We ran r²SCAN on orthorhombic WMo<sub>3</sub> (Cmcm) and found that its formation energy is 0.0 eV/atom. We ran r²SCAN on tetragonal MgNiPdZn (I-4m2) and found that its interband ε2 (3 eV) is 7.7 and its interband ε2 (5 eV) is 5.9. We ran r²SCAN on tetragonal W<sub>4</sub>Cr (I4/m) and found that its mean interband ε2 from 800 to 2500 nm is 26. We ran r²SCAN on trigonal Ti<sub>3</sub>TaMn<sub>8</sub> (P3m1) and found that its formation energy is -0.1 eV/atom. When monoclinic Sr<sub>3</sub>Au<sub>2</sub>P<sub>4</sub> (C2/m) is calculated with r²SCAN (remark: elastically unstable), the density is 6.37 g/cm³. When CaLa2RuC4 (C2/m) is calculated with r²SCAN, the mean Bader basin volume (Ca) is 12.6 Å³, the mean Bader basin volume (La) is 21.8 Å³, the mean Bader basin volume (Ru) is 23.4 Å³ and the mean Bader basin volume (C) is 14.0 Å³. We ran r²SCAN on orthorhombic Sc<sub>2</sub>Nb<sub>3</sub>Ge<sub>3</sub> (Amm2) and found that its elastic constant (C44) is 70.7 GPa, its elastic constant (C55) is 69.5 GPa and its elastic constant (C66) is 68.8 GPa. When tetragonal Sc<sub>3</sub>Ir<sub>4</sub>Zn (P4/mmm) is calculated with r²SCAN, the states at the Fermi level is 0.26 per eV per atom. We ran r²SCAN on monoclinic Ba<sub>2</sub>ZnSn<sub>2</sub> (C2/m) and found that its absorption of a small sphere in water (400 to 700 nm) is 13 μm²/μm³ and its absorption of a small sphere in water (700 to 1350 nm) is 3.2 μm²/μm³. When tetragonal PmSmO<sub>2</sub>Cl<sub>2</sub> (P4mm) is calculated with r2SCAN shifted to the HSE06 gap (remark: 4f levels left out), the onset of direct absorption at 1 per μm is 6.75 eV, the calculated onset above band gap is 0.59 eV, the onset of direct absorption at 10 per μm is 7.00 eV, the direct absorption at 589 nm is 0.00 per μm and the efficiency of an ideal solar cell 0.5 μm thick by direct absorption is 0.0 %. We ran r²SCAN on FeRh3Pt2 (P4/mmm) and found that its formation energy is -0.1 eV/atom. We ran r²SCAN on tetragonal TiCuSiP (P4/nmm) and found that its shear modulus is 91.7 GPa, its Young's modulus is 227 GPa, its Poisson ratio is 0.24, its density is 5.20 g/cm³, its hydrostatic bulk modulus is 142 GPa and its universal anisotropy index is 0.19. When tetragonal FeRh<sub>5</sub>Pd<sub>2</sub> (I4/mmm) is calculated with r²SCAN, the interband ε2 (3 eV) is 14 and the interband ε2 (5 eV) is 4.4. We ran r2SCAN+U on monoclinic Ca<sub>3</sub>CuNi<sub>2</sub>(PO<sub>4</sub>)<sub>4</sub> (C2/c) and found that its electron density of states mass is 19 m_e, its effective density of conduction states at 300 K is 2e+21 per cm³, its distance to the next conduction band of its spin is 0.00 eV, its hole mass is 15 m_e, its hole density of states mass is 12 m_e and its effective density of valence states at 300 K is 1e+21 per cm³. We ran r²SCAN on monoclinic Mg<sub>2</sub>Pd<sub>3</sub>Au<sub>4</sub> (C2/m) and found that its field gradient Vzz (Mg) is -0.41 ×10²¹ V/m², its field gradient's asymmetry (Mg) is 0.70, its quadrupole coupling size (Mg) is 1.98 MHz and its highest NQR line (Mg) is 0.551 MHz. When tetragonal CaMg<sub>2</sub>Ag (P4/nmm) is calculated with r²SCAN, the interband ε2 (0.5 eV) is 92, the interband ε2 (0.75 eV) is 44, the interband ε2 (1 eV) is 26, the interband ε2 (1.25 eV) is 23, the interband ε2 (1.5 eV) is 14 and the interband ε2 (2 eV) is 8.6.